Calculated properties

crystal & symmetry & method & lowest Γ-point phonon frequency excluding acoustic modes (imaginary reported as negative) [1/cm] & average electronic part of the relative permittivity & n$_∞$ (orientational average) & birefringence Δn (n$_e$ − n$_o$) \\
\hline
K1 Li1 Mg1 Se2 & #119 & DFT-PBEsol & 61.49 & 4.361 & 2.088 & -0.074 \\